DFT results

free-standing (-111) slab of monoclinic (P21/c) Hf0.5Zr0.5O2 with 6 cation layers, Hf and Zr in alternate planes, with 2 H2O taken up on each face, doped with 2 N for O and 1 O vacancy per 44 Å² cell, dopants in the second cation layer at the face with the higher vacuum level before doping
functional: r2SCAN on r2SCAN+rVV10 geometries
remark: the same calculation in r2SCAN+rVV10 missed its lab check
segregation energy from the film's middle (negative if favorable): -0.038 eV per N

unsupported ultrathin film of alpha-phase Al2O3 (corundum, R-3c) consisting of 7 cation layers parallel to (0001), indexed on a 4.8 × 4.8 × 13.0 Å cell, 2×2 cell, bare, doped with 2 N for O and 1 O vacancy per 78 Å² cell, dopants in the outermost cation layer
functional: LDA on r2SCAN+rVV10 geometries
remark: the same calculation in r2SCAN+rVV10 missed its lab check
segregation energy from the film's middle (negative if favorable): -0.567 eV per N

free-standing β-Ga2O3 (100) slab (C2/m phase) with 6 cation layers, indexed on a 12.2 × 3.0 × 5.8 Å cell, 2×1 cell, bare, doped with 2 N for O and 1 O vacancy per 35 Å² cell, dopants in the second cation layer
functional: PBEsol on r2SCAN+rVV10 geometries
remark: the same calculation in r2SCAN+rVV10 missed its lab check
segregation energy from the film's middle (negative if favorable): 0.310 eV per N